Calculations on an As vacancy near the interface of HfO2 on In-terminated InAs(001) (1.9 Å into the InAs from interface 1, the upper cation-terminated (001) face of InAs against HfO2, at a site bonded to 4 In) with r²SCAN (remark: one site in one model; shallow levels aren't counted) yield a stable charge state q for EF anywhere in the InAs band gap of 1 e.